Task: estimate the r2SCAN+rVV10 result for N-doped tetragonal (P42/nmc) Hf0.5Zr0.5O2 with N on 3.12% of anion sites and charge-compensating O vacancies on 1.56% of O sites (clamped to the polar phase's (001) plane at -2% biaxial strain, in its own lowest orientation, one quasi-random Hf16Zr16O61N2 cell).
Answer: effective coordination number of Hf 6.7, mean bond distance of Hf to its bonded neighbours 2.123 Å, effective coordination number of Zr 6.8, mean bond distance of Zr to its bonded neighbours 2.149 Å, effective coordination number of O 3.4 and mean bond distance of O to its bonded neighbours 2.136 Å

Q: What does HSE06 give for the C-Si pair (CO–SiZr) in monoclinic ZrO2 (charge -1, spin 1/2, on the O site with 4 Zr at a mean 2.21 Å, about C1 symmetry) (remark: this charge is never the stable one)?
A: The total spin population on the C atoms is 0.72 electrons, the total spin population on the O atoms is 0.17 electrons, the total spin population on the Si atoms is 0.00 electrons and the total spin population on the Zr atoms is 0.10 electrons.

Task: estimate the r2SCAN+rVV10//rev-vdW-DF2 result for the reaction Rh(MeCp)(chd)* → Rh(MeCp)* + chd* on Rh(211) precovered with 11.2 H per nm² (1.78 nm² cell, chd: 1,3-cyclohexadiene) (remark: the same calculation in rev-vdW-DF2 missed its lab check on clean surfaces' barriers; an adsorbate's ring lies on the surface, and has nearly left its metal; DFT didn't follow the whole path; an earlier saddle may be higher; the slab's lower magnetic state isn't used).
Answer: activation energy from the adsorbed reactant 0.90 eV

Q: What does r2SCAN+rVV10 give for rock salt GaN with Mg on 25% of the cation sites and Sn on 25% of the cation sites (stress-free, one quasi-random Ga24Mg12Sn12N48 cell)?
A: The effective coordination number of Ga is 5.7, the mean bond distance of Ga to its bonded neighbours is 2.125 Å, the effective coordination number of Sn is 5.9, the mean bond distance of Sn to its bonded neighbours is 2.172 Å, the effective coordination number of Mg is 5.9 and the mean bond distance of Mg to its bonded neighbours is 2.221 Å.

Task: estimate the PBEsol ΔSCF on r2SCAN+rVV10 geometries result for an N atom (in C3H11AlNO3; bonded to 3 C and Al) of the adsorbed product of the step O-AlH2(NMe3)* + O3 → O-AlH(NMe3)(OOOH)* (earlier: AlH3(NMe3) binds at O-H and loses H as H2) on low-cristobalite SiO2 (101) facet terminated by single silanols at 4.9/nm² (coverage 0.61 per nm²) (remark: its lab check passed, but had no case like this; the product may have lower forms).
Answer: N 1s core ionization energy (relative to the vacuum level of the surface with no adsorbate, calibrated using one experimental peak) 407.03 eV

Task: estimate the HSE06-D3(BJ)//r2SCAN+rVV10 result for the etch step (*Ge)(*GeH)2GeH + Br(g) → (*Ge)(*GeH)2Ge• + HBr(g) (Br• taking H) on Ge(110) with a single hydrogen atom chemisorbed on each first-layer germanium atom (1.36 nm² cell) (remark: its k-points omit Γ, so the gap may be too wide).
Answer: theoretical electronic band gap of the thin slab prior to the step, with surface states included 2.47 eV, highest occupied orbital energy of the initial slab on the absolute vacuum scale -5.15 eV and position of the slab's lowest empty level prior to reaction, with the vacuum level set to zero -2.68 eV

Task: estimate the r2SCAN+rVV10//rev-vdW-DF2 result for H2O on the TMM-covered Ru(10-15) surface (2.2 TMM nm⁻²) (1.35 nm² cell, tmm: trimethylenemethane) (remark: the same calculation in rev-vdW-DF2 missed its lab check on clean surfaces; the layer rearranges into a lower form than its reference; the search may have missed a lower arrangement of the layer).
Answer: E_ads (negative if bound) -0.70 eV and ΔE_ads relative to the clean surface (positive = weaker adsorption) 0.30 eV

Task: estimate the HSE06 result for an O vacancy holding one H (charge 0; as H on metal; the missing O was bonded to 2 Ga and 1 Zn; nearest metals Ga at 1.8 Å, Zn at 2.0 Å, Ga at 2.2 Å, Ga at 2.6 Å and Ga at 2.8 Å) in amorphous Ga-Zn mixed oxide with a molar Ga-to-Zn ratio of 5:1 (remark: not checked against measurements; a learned potential made the glass; it may ionize in a larger cell).
Answer: E(q) − [E(q+1) + E(q−1)]/2 (positive means charge state q is never stable) 0.82 eV

Task: estimate the TASK result for an As dangling bond (backed by one As, one Ga and one In) with added SH near the interface of Al2O3 on As-terminated In0.5Ga0.5As(001) (0.9 Å into the In0.5Ga0.5As from interface 1, the upper As-terminated (001) face of In0.5Ga0.5As against Al2O3) (remark: one site in one model; a metastable level in HSE06; a lower structure may be missing; the passivant also bonds to other atoms; the passivant doesn't stay bonded at the defect; the defect moves or rebonds away from this site; the same calculation in HSE06 missed its lab check).
Answer: Fermi level position above the In0.5Ga0.5As VBM where the stable charge state changes between 0 and -1 0.62 eV

Q: What does HSE06 ΔSCF on r2SCAN+rVV10 geometries give for a surface Hf atom (bonded to 6 O, and to O of the adsorbate; 1.6 Å below the adsorbate-free surface's top heavy atom) beside the adsorbed product of the step Ru(dmbd)(CO)3 → Ru(dmbd)(CO)2* + CO (dmbd = 2,3-dimethylbutadiene) on hydroxylated monoclinic HfO2(-111), with 2.3 terminal OH and 2.3 bridging OH per nm² (coverage 0.76 per nm²) (remark: its lab check passed, but had no case like this; its calibration, in a metal, may not carry over; the product may have lower forms; less sure for a transition metal in a compound)?
A: The Hf 4f7/2 core ionization energy (relative to the vacuum level of the surface with no adsorbate, calibrated using one experimental peak) is 21.66 eV.

Task: estimate the LAK on r2SCAN geometries result for an In atom (bonded to 6 O; 3.78 Å from the defect) at interstitial H (charge +1; as a hydroxyl; nearest metals Ga at 2.5 Å, In at 2.6 Å, In at 2.9 Å, In at 3.0 Å and In at 3.1 Å) in amorphous In-Ga oxide (In:Ga = 3:1) (remark: such values missed their lab check, which had only other elements; a learned potential made the glass).
Answer: ¹¹⁵In quadrupole coupling C_Q (eQV_zz/h) 276 MHz

Q: What does HSE06 give for an O vacancy near the SiO2/polar-Al0.25Ga0.75N interfaces (2.6 Å into the amorphous SiO2 from interface 1, the metal face, (0001), of Al0.25Ga0.75N against SiO2, at a site bonded to 2 Si) (remark: one site in one model; a metastable level; this method missed its lab check)?
A: The vertical trap level above E_V of Al0.25Ga0.75N, charge state +1 → 0 is 2.80 eV, the E_relax after vertical transition (+1 → 0) is 1.93 eV, the vertical trap level above E_V of Al0.25Ga0.75N, charge state 0 → +1 is -0.27 eV, the E_relax after vertical transition (0 → +1) is 1.15 eV and the configuration-coordinate difference ΔQ between the +1 and 0 charge states is 3.3 amu^½ Å.